[r2SCAN+SOC] Hf8C4N in R-3m (remark: doubtful: it includes the strain energy of another functional's geometry): formation energy = -1.1 eV/atom
[PET-OMat-S (machine-learned potential)] monoclinic La3Pt4Ge2 in C2/m, No. 12: V/N = 23 Å3/atom
[LDA] (11-20) hexagonal Ti4GaGeN2 surface in P-6m2, No. 187, t_film = 6.0 Å: N(E) within ~0.2 eV of EF = 0.630 states/eV per atom
[mBEEF] (010) orthorhombic SrMgSn surface in Pnma, No. 62, t_film = 7.3 Å: IP = 3.7 eV
[GAM] α-Pa: N(E) within ~0.4 eV of EF = 2.771 states/eV per atom
[MACE-MPA-0 (machine-learned potential)] CoPd4Al5 in P4/mmm: C44 = 83.47 GPa, ν (Hill average) = 0.353, longitudinal wave speed cL in a polycrystal = 5.548 km s⁻¹, vt (polycrystal) = 2.647 km s⁻¹, ΘD (elastic) = 369.7 K
[PBEsol] tetragonal HfRh4Ga3 in P4/mmm, No. 123, Si-on-Ga substitution (site 2 of 3), 1 of 12 replaced: N(E) within ~0.4 eV of EF = 0.376 states/eV per atom
[PBEsol] (0001) rhombohedral Fe surface in R-3m, No. 166, t_film = 3.9 Å: vacuum work function = 5.2 eV; vs experiment: Fe (β, bcc, Im-3m): work function = 4.48 eV (below about 910 C transition, thermionic)
[HSE06] Ga7P6As in R3, Si substituting for Ga (site 3 of 3), 1 in 14: calculated largest Eg near the Fermi energy = 2.122 eV, calculated HOMO-LUMO gap = 0.000 eV
[optB88-vdW] KGaSe2 in C2/c, (001) surface, 21.4 Å film: IP = 5.2 eV
[HSE06] monoclinic Ga2Al3AsSb4 in Cm, No. 8: calculated bandgap = 1.1 eV
[r2SCAN+rVV10] CaF2-type PtAl2: N(E) within ~0.4 eV of EF = 0.375 states/eV per atom
[PBEsol] (101) tetragonal BaFe2Si2 surface in I4/mmm, No. 139, t_film = 7.6 Å: vacuum work function = 3.2 eV
[PBEsol] orthorhombic Mn5Fe2Ni3 in Cmmm, No. 65: a = 3.972 angstrom, lattice parameter b = 19.83 angstrom, unit-cell parameter c = 2.876 angstrom, volumetric mass density = 8.248 g/cm^3, average distance from each atom to its closest neighbor = 2.422 angstrom, minimum atomic pair distance r_min = 2.393 angstrom
[vdW-DF3-opt2] tetragonal NbPd5Ag2 in I4/mmm, No. 139, Au-on-Pd substitution (next to 4 Ag, 2 Nb and 6 Pd), 1 of 20 replaced (remark: doubtful: it includes the strain energy of another functional's geometry): substitutional energy = 0.2 eV
[r2SCAN] MgTa2O6 in P42/mnm, As substituting for O (site 2 of 2), 1 in 24: a = 4.789 angstrom, unit-cell parameter c = 9.333 angstrom, mean dopant-site bond length (CN = 3) = 2.444 angstrom, volumetric strain based on volume per atom = 4.298 %
[HISS] (010) monoclinic Rb2SrSn2Se4 surface in C2/m, No. 12, t_film = 6.3 Å: calculated bandgap = 2.5 eV
[r2SCAN] D019 MoCo3, Pb-on-Co substitution, 1 of 18 replaced (remark: doubtful): a = 5.142 angstrom, unit-cell parameter c = 4.188 angstrom, mean dopant-site bond length (CN = 12) = 2.674 angstrom, volumetric strain based on volume per atom = 5.260 %
[r2SCAN] cubic Sc6Ga2O in Fm-3m, No. 225: a = 8.741 angstrom, volumetric mass density = 4.229 g/cm^3, average distance from each atom to its closest neighbor = 2.377 angstrom, average distance between Ga and its 12 nearest neighbours = 3.090 angstrom
[PBEsol] monoclinic GdSiO in C2/m, No. 12, neutral O self-interstitial, 24-atom simulation cell: largest displacement of a host atom = 2.483 angstrom
[PBEsol+DMFT] ZrVS4 in Pc, (010) surface, 6.0 Å film: maximum PM-phase persistent d-shell moment = 1.130 μ_B, highest instantaneous on-site magnetic moment of the d electrons = 1.890 μ_B, quasiparticle mass renormalization = 3.311
[HSE06] Sr3GaO in Pm-3m: calculated bandgap = 0.0 eV
[PBEsol] (001) rock salt AgCl surface, t_film = 13.6 Å: specific surface energy = 0.2 J m⁻²
[mBEEF] Mg3ZrPd4 in P4/mmm: N(E) within ~0.4 eV of EF = 0.481 states/eV per atom